{"compound": "beta-trisilicon tetranitride", "system": "V_N-Ge_Si, 3-coordinate N site, mean N–Si bond length 1.73 Å, spin-only moments 1 μB (charge 0) and 0 μB (charge -1), charge -1 in a higher-lying local minimum", "method": "HSE06 hybrid DFT", "(0/-1) charge transition level above the VBM [eV]": 2.98, "(0/-1) charge transition level below the CBM [eV]": 2.79}
{"compound": "Si2I6 in the solid state", "system": "molecular solid crystallizing in Pnma with 4 formula units in the primitive cell", "method": "rev-vdW-DF2", "remark": "this method missed its lab check on differences between like compounds; melting and decomposition are ignored; this functional's sublimation energies depend on the pseudopotentials", "decimal logarithm of the saturated vapour pressure in Pa at 25 °C": -5.3, "decimal logarithm of the saturated vapour pressure in Pa at 150 °C": 0.7, "decimal logarithm of the saturated vapour pressure in Pa at 200 °C": 2.2, "decimal logarithm of the saturated vapour pressure in Pa at 250 °C": 3.4, "equilibrium sublimation temperature at p = 1 Torr [K]": 472}
{"compound": "amorphous HfO2 film surface with an areal OH density of 6.7/nm²", "system": "reaction O-H* + Hf(NMe2)4 → O-Hf(NMe2)3* + HNMe2 (Hf(NMe2)4 = tetrakis(dimethylamido)hafnium) at a full inhibitor layer of hexanethiol (bound by HexSH + OH* → C6H13S* + H2O; 4.2 per nm²), less one molecule per cell,, surface cell area 1.19 nm²", "method": "r2SCAN+rVV10", "remark": "an unconfirmed saddle; one patch of a glass that a learned potential made", "reacting H–N bond distance at the saddle point [Å]": 1.38, "reacting Hf–O bond distance at the saddle point [Å]": 3.62, "reacting O–H bond distance at the saddle point [Å]": 1.13, "reacting Hf–N bond distance at the saddle point [Å]": 2.20}
{"compound": "gaseous AlMe(PH3)", "system": "name: methyl(phosphine)aluminium", "method": "binary-encounter-Bethe (BEB) theory on Hartree-Fock orbitals with an ωB97M-V threshold", "remark": "not checked against measurements", "50 eV total electron ionisation (EI) cross-section [Å²]": 12.2, "70 eV total electron ionisation (EI) cross-section [Å²]": 12.0, "100 eV total electron ionisation (EI) cross-section [Å²]": 11.0, "200 eV total electron ionisation (EI) cross-section [Å²]": 8.05, "500 eV total electron ionisation (EI) cross-section [Å²]": 4.44, "1000 eV total electron ionisation (EI) cross-section [Å²]": 2.62}